We ran r2SCAN meta-GGA on Re₅WSc₃ in R3̄m and found that its net magnetic moment is 0.00 μB/atom.
We ran r²SCAN+U on Rh₂Ni₅O₈ in Immm (remark: the magnetic order is undecided) and found that its net magnetic moment is 0.13 μB/atom.
When PtIrCo₂ in Pmma is calculated with r2SCAN meta-GGA, the net magnetic moment is 1.29 μB/atom.
We ran HSE06 hybrid DFT on lithium metaarsenate (LiAsO₃) in R3c and found that its net magnetic moment is 0.00 μB/atom.